DFT results

DFT-PBEsol run on Y4Ir3Au [P4/mmm] finished: energy of formation = -0.79 eV/atom
PET-OMAD-S (machine-learned potential) run on Pb6Cd2TeSSe6 [I4mm] finished: energy of formation = -0.46 eV/atom
r²SCAN+D3(BJ) run on ZnInPS [R3m] finished: energy of formation = -0.63 eV/atom
BLYP run on Sr3Ti2O6 [I4/mmm] finished: energy of formation = -3.05 eV/atom
DFT (r2SCAN) run on VRuGa [I4mm] finished: energy of formation = -0.39 eV/atom
r²SCAN+D3(BJ)-ATM run on BaRuV2O8 [P-3m1] (remark: doubtful: it includes the strain energy of another functional's geometry) finished: energy of formation = -2.39 eV/atom
BLYP run on Pt10PbGeP2 [I4/mmm] (remark: doubtful: it includes the strain energy of another functional's geometry) finished: energy of formation = -0.06 eV/atom
DFT-PBEsol run on Y4CoPd [C2/c] finished: energy of formation = -0.34 eV/atom
BEEF-vdW run on Na3CrSiCO7 [P21/m] (remark: doubtful: it includes the strain energy of another functional's geometry) finished: energy of formation = -2.10 eV/atom
DFT (r2SCAN) run on GdLuTi4Ir4 [Cmmm] finished: energy of formation = -0.89 eV/atom
DFT-PBEsol run on HgZn4S2Te3 [R3m] finished: energy of formation = -0.42 eV/atom
hybrid DFT (HSE06) run on In2Al3P3As2 [Imm2] finished: energy of formation = -0.53 eV/atom